Calculated properties

With r²SCAN, we obtain for CdTaF7 (Imma) a mass density of 4.24 g cm⁻³, an energy above the convex hull of competing phases of 43 meV per atom and a cohesive energy of the solid of 4.81 eV atom⁻¹.
Calculations on L12 InZr3 with GGA-PBE yield a mass density of 7.22 g cm⁻³, an energy above the convex hull of competing phases of -60 meV per atom, a cohesive energy of the solid of 5.48 eV atom⁻¹ and a N(EF) of 0.72 per eV per atom.
With GGA-PBE, we obtain for the cerium iridium boride Ce2Ir5B2 (R-3m) a mass density of 15.14 g cm⁻³, an energy above the convex hull of competing phases of -42 meV per atom, a cohesive energy of the solid of 7.18 eV atom⁻¹ and a N(EF) of 0.83 per eV per atom.
Calculations on the La-Ir-Al compound LaIr3Al2 (P6/mmm) with GGA-PBE yield a mass density of 11.95 g cm⁻³, an energy above the convex hull of competing phases of 14 meV per atom, a cohesive energy of the solid of 6.35 eV atom⁻¹ and a N(EF) of 0.65 per eV per atom.
Calculations on CrTb2N2S2 (I4/mmm) with r²SCAN yield a mass density of 7.21 g cm⁻³, an energy above the convex hull of competing phases of 50 meV per atom and a N(EF) of 0.13 per eV per atom.
With r2SCAN+rVV10, we obtain for the strontium silver antimonide SrAgSb (P4/nmm) a mass density of 6.33 g cm⁻³, an energy above the convex hull of competing phases of 60 meV per atom and a cohesive energy of the solid of 3.45 eV atom⁻¹.
With r²SCAN, we obtain for Ca2Y3H13 (C2/m) a mass density of 3.37 g cm⁻³, an energy above the convex hull of competing phases of 24 meV per atom and a cohesive energy of the solid of 3.28 eV atom⁻¹.
Calculations on the barium iridium silicide BaIr2Si2 (I4/mmm) with GGA-PBE yield a mass density of 9.32 g cm⁻³, an energy above the convex hull of competing phases of 50 meV per atom, a cohesive energy of the solid of 5.94 eV atom⁻¹ and a N(EF) of 0.23 per eV per atom.
With r²SCAN, we obtain for the Re-Rh-Ir compound ReRh6Ir4 (C2/m) a mass density of 17.00 g cm⁻³, an energy above the convex hull of competing phases of -5 meV per atom, a cohesive energy of the solid of 6.33 eV atom⁻¹ and a N(EF) of 0.91 per eV per atom.
With r²SCAN, we obtain for the Li-Lu-Ru compound LiLu2Ru (Fm-3m) a mass density of 9.84 g cm⁻³, a cohesive energy of the solid of 4.46 eV atom⁻¹ and a N(EF) of 0.61 per eV per atom.
Calculations on ZnAl2Se4 (zinc aluminum selenide) (I-4) with r²SCAN yield a mass density of 4.27 g cm⁻³, an energy above the convex hull of competing phases of -30 meV per atom and a cohesive energy of the solid of 3.67 eV atom⁻¹. Experimentally, ZnAl2Se4 (I-4) has a density of 4.37 g/cm³ (direct experimental density, not x-ray).
Calculations on PdGeP (Pbca) with r2SCAN+rVV10 yield a mass density of 7.06 g cm⁻³, an energy above the convex hull of competing phases of 89 meV per atom, a cohesive energy of the solid of 4.32 eV atom⁻¹ and a N(EF) of 0.05 per eV per atom.
Calculations on full-Heusler Pd2MgSb with r²SCAN yield a mass density of 8.72 g cm⁻³, an energy above the convex hull of competing phases of 31 meV per atom, a cohesive energy of the solid of 3.71 eV atom⁻¹ and a N(EF) of 0.30 per eV per atom.
With r2SCAN+rVV10, we obtain for AgTmPo2 (P-42_1m) a mass density of 9.50 g cm⁻³ and an energy above the convex hull of competing phases of 39 meV per atom.
With r2SCAN+rVV10, we obtain for KCaI3 (potassium calcium iodide) (Cmcm) a mass density of 3.88 g cm⁻³, an energy above the convex hull of competing phases of -10 meV per atom and a cohesive energy of the solid of 3.30 eV atom⁻¹. In experiments on it, the density is 3.81 g/cm³.
With r²SCAN, we obtain for the La-Au-Pb compound LaAuPb (P-62m) (non-spin-polarized) a mass density of 11.08 g cm⁻³, a cohesive energy of the solid of 4.14 eV atom⁻¹ and a N(EF) of 0.618 per eV per atom.
With r2SCAN+rVV10, we obtain for FeAsP3 (C2/c) a mass density of 5.00 g cm⁻³, an energy above the convex hull of competing phases of 60 meV per atom and a cohesive energy of the solid of 3.99 eV atom⁻¹.
Calculations on 3R-MoS2 (R3m) with r2SCAN+rVV10 yield a mass density of 4.91 g cm⁻³, an energy above the convex hull of competing phases of -259 meV per atom and a cohesive energy of the solid of 5.04 eV atom⁻¹. Measurements on it find a density of 5.0098 g/cm³ (3R, single crystal). Measurements on MoS2 (molybdenite-2H, P63/mmc) find a cohesive energy of 1488.1 kJ/mol (298 K, enthalpy of atomisation from thermochemical data).
Calculations on the cesium zinc oxide Cs2ZnO2 (I4/mmm) with r²SCAN yield a mass density of 4.50 g cm⁻³, an energy above the convex hull of competing phases of 31 meV per atom and a cohesive energy of the solid of 3.11 eV atom⁻¹.
With r²SCAN, we obtain for LiMg2In (Fm-3m) a mass density of 3.44 g cm⁻³, an energy above the convex hull of competing phases of 8 meV per atom, a cohesive energy of the solid of 2.06 eV atom⁻¹ and a N(EF) of 0.25 per eV per atom.
With r2SCAN+rVV10, we obtain for the scandium indium sulfide ScInS2 (P6_3/mmc) a mass density of 4.20 g cm⁻³, an energy above the convex hull of competing phases of 38 meV per atom and a cohesive energy of the solid of 4.78 eV atom⁻¹.
With r²SCAN, we obtain for the palladium lead germanide Pd2Pb2Ge (Cm) a mass density of 10.77 g cm⁻³, an energy above the convex hull of competing phases of 29 meV per atom, a cohesive energy of the solid of 3.83 eV atom⁻¹ and a N(EF) of 0.42 per eV per atom.
Calculations on AcIr2B2 (I4/mmm) with r²SCAN yield a mass density of 12.72 g cm⁻³, a cohesive energy of the solid of 6.74 eV atom⁻¹ and a N(EF) of 0.30 per eV per atom.
With r²SCAN, we obtain for the cerium nickel germanide CeNi2Ge2 (I4/mmm) a mass density of 8.03 g cm⁻³, an energy above the convex hull of competing phases of 18 meV per atom, a cohesive energy of the solid of 4.89 eV atom⁻¹ and a N(EF) of 0.98 per eV per atom.
Calculations on Co4P6N12S (I-43m) with r²SCAN yield a mass density of 3.78 g cm⁻³, an energy above the convex hull of competing phases of -139 meV per atom and a cohesive energy of the solid of 4.83 eV atom⁻¹.
With r²SCAN, we obtain for LaCuGe (P63/mmc) a mass density of 6.91 g cm⁻³, an energy above the convex hull of competing phases of -58 meV per atom, a cohesive energy of the solid of 4.65 eV atom⁻¹ and a N(EF) of 0.19 per eV per atom.
Calculations on the barium nickel phosphide BaNiP (P6_3/mmc) with GGA-PBE yield a mass density of 5.65 g cm⁻³, a cohesive energy of the solid of 4.16 eV atom⁻¹ and a N(EF) of 0.82 per eV per atom.
Calculations on Pb(IO3)2 (lead iodate) (P-3) with r2SCAN+rVV10 yield a mass density of 6.55 g cm⁻³, an energy above the convex hull of competing phases of 46 meV per atom and a cohesive energy of the solid of 3.19 eV atom⁻¹. Experimentally, Pb(IO3)2 (phase not stated) has a density of 6.5 g/cm³.
With r2SCAN+rVV10, we obtain for Tl2SiSe3 (P-1) a mass density of 6.53 g cm⁻³, an energy above the convex hull of competing phases of -7 meV per atom and a cohesive energy of the solid of 3.49 eV atom⁻¹. In the lab, it shows a density of 6.49 g/cm³ (triclinic, X-ray density).
With r²SCAN, we obtain for the osmium iridium boride Os3IrB4 (Pmm2) a mass density of 16.04 g cm⁻³, an energy above the convex hull of competing phases of 80 meV per atom, a cohesive energy of the solid of 7.22 eV atom⁻¹ and a N(EF) of 0.52 per eV per atom.
With r2SCAN+rVV10, we obtain for InBa2SbTe5 (Cmc2_1) a mass density of 5.82 g cm⁻³, an energy above the convex hull of competing phases of -12 meV per atom and a cohesive energy of the solid of 3.60 eV atom⁻¹. As measured, InBa2SbTe5 (orthorhombic) has a density of 6 g/cm³ (153 K, calculated from X-ray cell).
Calculations on delafossite LaCuO2 (R-3m) with r²SCAN yield a mass density of 5.39 g cm⁻³, an energy above the convex hull of competing phases of 19 meV per atom and a cohesive energy of the solid of 5.87 eV atom⁻¹.